Calculated properties

Formula, Symmetry, Case, Theory, Remark, Energy of substitution [eV]
Sc4SSe5, "C2/m, #12", "Se-site P (PSe) (site 1 of 3), site fraction 1/15", r2SCAN+SOC, doubtful: it includes the strain energy of another functional's geometry, 1.95
spinel Mg2VO4, -, "Mg-site Ga (Ga_Mg), site fraction 1/8", HSE06, "doubtful: the cells may be in different spin or electronic states, so their differences needn't come from the stated change", 2.60
BaIrO5, "P-1, #2", "Ir-site Ru (RuIr), site fraction 1/4", r2SCAN, doubtful, -0.98
LaPdGa, "P31m, #157", "Ga-site In (InGa), site fraction 1/9", HSE06, -, 0.10
Ca3SiO, "Pm-3m, #221", "Si-site As (AsSi), site fraction 1/7", HSE06, doubtful: it includes the strain energy of another functional's geometry, -1.01
Ta2Fe3Ga, "P63/mmc, #194", "Ga-site Al (AlGa), site fraction 1/6", HSE06, doubtful: it includes the strain energy of another functional's geometry, -0.10
SrGaSiH, "P3m1, #156", "Ga-site Sn (SnGa), site fraction 1/9", r2SCAN, doubtful, 1.47
PtPd2Au, "C2/m, #12", "Au-site Li (LiAu), site fraction 1/9", r2SCAN, -, -1.35
Au2InAl3, "P-4m2, #115", "In-site Ge (GeIn), site fraction 1/4", HSE06, -, 0.46
MgHg3Zn2Te6, "P3m1, #156", "Hg-site In (InHg) (site 1 of 3), site fraction 1/9", PBEsol, doubtful, 0.21
Ti4C2GeSn, "P-6m2, #187", "Sn-site In (InSn), site fraction 1/4", r2SCAN, -, -0.11
SrIn2P2, R-3m, "Zn substituting for In, 1 in 14", PET-MAD-S 1.6+D3(BJ) (machine-learned potential), -, 0.27
Hf2Ge, I4/mcm, "Na substituting for Hf, 1 in 16", r2SCAN, -, 3.32
tetragonal PbTiO3, P4mm, "Mn substituting for Ti, 1 in 8", PBEsol, -, 4.61
SbP5, "Cm, #8", "P-site Ge (GeP) (site 2 of 5), site fraction 1/30", PBEsol+D3(BJ), doubtful: it includes the strain energy of another functional's geometry, -0.43
SnSb2Te4, R-3m, "I substituting for Te (3-fold site), 1 in 16", optB88-vdW, doubtful: it includes the strain energy of another functional's geometry, -0.11
CsHg, "P-1, #2", "Hg-site Al (AlHg) (7-fold site), site fraction 1/16", r2SCAN, -, 1.04
WTi2SiC4, "Pm, #6", "C-site B (BC) (next to 1 Si, 2 Ti and 1 W), site fraction 1/16", r2SCAN+D3(BJ)-ATM, -, 1.25
Cd3ZnSe2Te2, "Pm, #6", "Cd-site In (InCd) (site 2 of 3), site fraction 1/12", PBEsol, -, 0.86
copper(I) tetracyanoborate, "P-43m, #215", "Cu-site Pt (PtCu), site fraction 1/4", PBEsol, -, 2.64
TaRuNi4, "F-43m, #216", "Ru-site Rh (RhRu), site fraction 1/4", OFR2, doubtful: it includes the strain energy of another functional's geometry, -0.56
NiZnAs, "F-43m, #216", "Ni-site Co (CoNi), site fraction 1/8", HSE06, doubtful: it includes the strain energy of another functional's geometry, 1.16
wurtzite-stannite copper zinc germanium sulfide, -, "S-site I (IS) (site 1 of 3), site fraction 1/16", r2SCAN, -, 1.92
antarcticite (CaH12O6Cl2), -, "O-site S (SO) (3-fold site), site fraction 1/12", MACE-MPA-0 (machine-learned potential), -, 3.64
Sc2WBiO8, "Cmmm, #65", "O-site S (SO) (next to 2 Sc and 1 W), site fraction 1/16", PBEsol+D3(BJ)-ATM, -, 3.52
Hf3Pd4Ge2Si2, "C2/m, #12", "Hf-site Zr (ZrHf) (13-fold site), site fraction 1/9", SCAN+rVV10, doubtful: it includes the strain energy of another functional's geometry, -0.34
Pt2Al3, "P-3m1, #164", "Pt-site vanadium, site fraction 1/18", MACE-MPA-0 (machine-learned potential), -, 2.85
bismuth oxyselenide, "I4/mmm, #139", "Bi-site Cd (CdBi), site fraction 1/10", rev-vdW-DF2, doubtful: it includes the strain energy of another functional's geometry, 1.08
Ag2Cr2SiS6, "C2/m, #12", "S-site Br (BrS) (3-fold site), site fraction 1/18", HSE06, not the ground state; doubtful: it includes the strain energy of another functional's geometry, 0.69
Y3SnC, R-3m, "O substituting for C, 1 in 7", SevenNet-0 (machine-learned potential), -, -4.45
dihafnium sulfide, "P63/mmc, #194", "Hf-site Sb (SbHf), site fraction 1/16", HSE06, -, 1.74
hexagonal chromium disilicide, -, "Si-site Be (BeSi), site fraction 1/18", r2SCAN, -, 0.08